Computed values

| Compound | Symmetry | Case | Method | Remark | ⁶⁹Ga principal hyperfine coupling constant (smallest in magnitude) [MHz] | ⁶⁹Ga A-tensor eigenvalue of intermediate magnitude [MHz] | ⁶⁹Ga principal hyperfine coupling constant (largest in magnitude) [MHz] |
|---|---|---|---|---|---|---|---|
| wurtzite GaN | - | interstitial iridium atom (Ir_i), charge 0, spin 1/2, about Cs symmetry, nucleus: Ga with 4 N at 1.88 to 1.96 Å, 3.63 Å from the atom with the most spin, mean of 2 alike | DFT-HSE06 | the isotropic part lacks core polarization | -2.15 | -3.05 | 6.84 |
| monoclinic Ga2O3 | - | beryllium–vacancy complex (Be_Ga–Vac_Ga), charge -1, spin 1/2, on the Ga site with 4 O at a mean 1.84 Å and the Ga site with 6 O at a mean 2.00 Å, about C1 symmetry, nucleus: Ga with 4 O at 1.80 to 1.97 Å, 2.78 Å from the atom with the most spin | DFT-HSE06 | this charge is never the stable one; the ground state is unsure; the isotropic part lacks core polarization | -39.2 | -42.9 | -46.1 |
| zinc-blende GaAs | F-43m, #216 | magnesium–vacancy complex (Mg_Ga–Vac_As), charge +1, spin 1/2, about C3v symmetry, nucleus: Ga with 4 As at 2.45 to 2.46 Å, 7.8 Å from the atom with the most spin, mean of 6 alike | DFT-HSE06 | this charge is never the stable one; not fully relaxed; rough, as it's sensitive to the k-mesh; the isotropic part lacks core polarization | 12.1 | 12.5 | 13.5 |